DFT results

When a chromium-for-aluminum substitution in wurtzite aluminum nitride (P6₃mc, #186) (charge -1, spin 2, about C3v symmetry, nucleus: Al with 4 N at 1.86 to 1.91 Å, 3.08 Å from the atom with the most spin, mean of 3 alike) is calculated with PBEsol on HSE06 geometries (remark: the isotropic part lacks core polarization), the isotropic ²⁷Al hyperfine coupling a is 5.49 MHz and the axial ²⁷Al hyperfine coupling b (A∥ = a + 2b) is 0.54 MHz.